{"compound": "orthorhombic TaNiGe", "space_group": "Pnma", "method": "PBE", "lattice constant a [Å]": 6.291, "b-axis length [Å]": 3.781, "c-axis length [Å]": 7.208}
{"compound": "tetragonal Ti2Ag", "space_group": "I4/mmm", "system": "under an applied pressure of 3 GPa", "method": "PBE+D2", "density of states within about 0.2 eV of the Fermi energy [states/eV per atom]": 0.722, "mean Fermi velocity ⟨v_F⟩ [10⁵ m/s]": 3.289}